Calculated properties

| compound | case | functional | Pd–S interatomic distance [Å] |
|---|---|---|---|
| gaseous PdS | name: palladium monosulfide | ωB97X-D3(BJ) | 2.098 |